Simulation summary

| compound | space group | system | theory | remark | result |
|---|---|---|---|---|---|
| MnBr₂ | P4/nbm | - | PBEsol+DMFT | - | largest long-lived d-shell local moment in the paramagnetic state 4.902 Bohr magnetons; largest unscreened (instantaneous) d-shell local moment 4.911 Bohr magnetons |
| UPO | P4/nmm | - | AM05+U+SOC | - | magnetic moment per atom 0.57 μ_B/atom |
| Y2PdSi | P21/m | - | MACE-MPA-0 (machine-learned potential) | without LO-TO splitting | ω_max(Γ) 238 cm⁻¹ |
| Ba₂Ca₄TiO₈ | I4/mmm | - | HSE06 hybrid DFT | - | computed minimum direct energy gap 4.224 eV; median energy of optical transitions 9.787 eV |
| CuAgAl₂Te₄ | P1 | (001) biaxial strain, ε = +1% | HSE06 hybrid DFT | - | length of lattice vector a 7.627 Å; lattice parameter b 7.627 Å; lattice parameter c 8.673 Å; mass per unit volume 5.142 g/cm³; average distance from each atom to its closest neighbor 2.608 Å; shortest Al nearest-neighbour distance 2.523 Å |
| Nb3Si5C8 | P3m1 | - | r2SCAN meta-GGA | - | length of lattice vector a 3.182 Å; lattice parameter c 21.60 Å; mass per unit volume 4.516 g/cm³; average distance from each atom to its closest neighbor 1.937 Å; shortest Si nearest-neighbour distance 1.878 Å; longest Si bond length in the first coordination shell 1.956 Å |
| Sn6SSeTe4 | P-3m1 | - | LC-ωPBE | doubtful: the run may have ended in a false, metastable or unconverged electronic or spin state | computed band gap 0.79 eV |
| CoGaGe | Pnma | - | MACE-MPA-0 (machine-learned potential) | - | lowest optical-branch frequency at the BZ center (negative for an imaginary mode) 64.64 cm⁻¹ |